r²SCAN ΔSCF run on rutile SnO2, pair made of a N substitutional on O and a Ta substitutional on Sn, charge 0, atom: Sn with 1 N at 2.06 Å and 5 O at 2.06 to 2.09 Å, 2.1 Å from the defect (remark: such values missed their lab check, which had only other elements) finished: change in tin 3d binding energy from its perfect-crystal value = -0.29 eV, initial-state term of ΔEB(Sn 3d) (defective minus perfect crystal) = -0.19 eV, ΔEB(Sn 3d) due to final-state effects (vs. the pristine host) = -0.10 eV
DFT-r2SCAN run on N at the Mo(001)/TiN(001) coincidence interface, one impurity atom per 0.79 nm², near-coincidence match of 8:9 surface cells, in-plane rotation 45°, misfit accommodated by straining TiN -0.7% and -0.7% (remark: not checked against measurements; an idealized interface, with no sites tried inside the TiN) finished: energy to move a solute from an interstitial site in bulk Mo to the TiN fracture surface (negative if bound) = 0.48 eV
scalar-relativistic r²SCAN run on free pair of neutral carbon and tin atoms, lowest-energy electronic solution found, interaction potential in units of the bare nucleus–nucleus Coulomb energy (remark: not checked against measurements) finished: screening function φ(1 Å) = 0.0113, screening function φ(1.1 Å) = 0.00778, screening function φ(1.2 Å) = 0.00513, screening function φ(1.3 Å) = 0.00314, screening function φ(1.4 Å) = 0.00168, screening function φ(1.5 Å) = 0.000633
r²SCAN+rVV10 run on amorphous SiOCN containing 11 atomic percent hydrogen (modeled as Si40O40N18C10H14), reaction Si-O + HF → Si-F + H-O of one molecule with one Si-O bond, for one 1.66 Å bond taken as typical, with O (2-fold coordinated by Si, bond angle 120°) displaced from the attacked Si (coordinated to 2 O, 1 N and 1 C) (remark: the glass is a bond-switching model; the attacked bond doesn't fully break) finished: ZPE correction to the barrier measured from the separated reactants (free gas and empty glass) = -0.01 eV, zero-point energy correction to the reaction energy (relative to the free gas and the empty glass) = 0.11 eV
HSE06 on r²SCAN geometries run on ZnO (P63mc) with Mo on 6.25% of the Zn sites (2.6×10²¹ cm⁻³), periodic array of neutral dopants, at the undoped r2SCAN lattice, no spin-orbit coupling (remark: not checked against measurements; its carriers are neither clearly free nor bound) finished: M_rms·V_cell for dopant scattering of electrons (q = 0.60 Å⁻¹, states 1.05 eV from Ec) = 24 eV Å³
optB88-vdW//rev-vdW-DF2 run on the reaction Ta(N(CH3)2)5* → Ta(N(CH3)2)4* + N(CH3)2* on Si-terminated TaSi2(10-12) (remark: the same calculation in rev-vdW-DF2 missed its lab check) finished: energy barrier for the surface reaction from the adsorbed initial state = 0.49 eV, Ea,app (from the gas-phase reactant) = -0.70 eV
RPBE run on B2 RuAl [Pm-3m], Mo on Ru's site (remark: not checked against measurements) finished: diagonal component of the isotropic elastic dipole tensor, P11 = P22 = P33 (positive for lattice expansion) = 4.7 eV
rev-vdW-DF2//r²SCAN+rVV10 run on bare Mo(110) slab, reaction EtOH → OEt* + H* (by O-H scission; EtOH = ethanol), 1.12 nm² supercell (remark: r2SCAN+rVV10 missed its lab check on barriers) finished: activation energy Ea referenced to the adsorbed state = 0.23 eV, transition-state level, with the zero of energy at the separated reactants = -0.69 eV